Simulation summary

With HSE06@PBE, we obtain for ZrSiC2 (R3m) (+3.6% biaxial strain in the (0001) plane) a calculated smallest direct gap of 1.996 eV.
With GW (G₀W₀@PBE), we obtain for ordered Mg0.5Zn0.5Se (P-4m2) (+1% (100) biaxial strain) a calculated smallest direct gap of 2.647 eV.